DFT results

* aqueous [La(C2HO4)(H2O)7]²⁺ ion, capped square antiprismatic, singlet, ligand bound by 2 carboxyl O, protonated at carboxyl O; ligand, in any protonation state: oxalate: B3LYP-D4/C-PCM with no outer waters La–O(carboxy) bond length, shortest 2.571 angstrom, maximum bond length d(La–O) to the ligand's carboxyl oxygen 2.729 angstrom, r_min(La–O_water) 2.644 angstrom, maximum La–O(water) bond length 2.665 angstrom